Simulation summary

Sc2Ni3Si4 (Cmce, #64) | r2SCAN | V/N 13.4 Å³ per atom
Mn2ZnGa2 (C2/m, #12) | r2SCAN (remark: metallic, and in good metals electrons carry most of the heat) | B/G ratio 2.03 | speed of sound (longitudinal) 4.21 km s⁻¹ | shear sound velocity 2.30 km s⁻¹ | mean sound speed 2.56 km s⁻¹ | ΘD 305 K | minimum lattice thermal conductivity 0.78 W m-1 K-1
CaRhGe (P4/nmm, #129) | r2SCAN | spectral position of the reflectivity minimum 420 nm | reflectivity at the dip 37 %
CsAuPSe2S (C2/m, #12) | r2SCAN+rVV10 | elastic stiffness constant C44 3.3 GPa | elastic stiffness constant C55 5.0 GPa | elastic stiffness constant C66 9.8 GPa | elastic stiffness constant C15 -0.1 GPa | elastic stiffness constant C25 0.7 GPa | elastic stiffness constant C35 -9.2 GPa
Y2Mg17 (R-3m, #166) | r2SCAN | Y 4d projected DOS at the Fermi level (states/eV per Y atom) 1.27
Ba2CaLaSe4 (P2/m, #10) | r2SCAN+rVV10 | real part of the relative permittivity at 633 nm 3.0 | imaginary dielectric function ε2(633 nm) 0.59
Pt3Zn5 (Cmmm, #65) | r2SCAN | average Bader volume of Pt 19.0 Å^3 | average Bader volume of Zn 11.2 Å^3
LiMnO4·3H2O (P6_3mc, #186) | r2SCAN+rVV10 | electric field gradient Vzz at Li 0.038 ×10²¹ V/m² | Li quadrupolar asymmetry parameter ηQ 0.00 | unsigned quadrupole coupling constant (QCC) of Li 0.037 MHz | highest ν_NQR(Li) 0.018 MHz | electric field gradient Vzz at Mn -0.30 ×10²¹ V/m² | Mn quadrupolar asymmetry parameter ηQ 0.00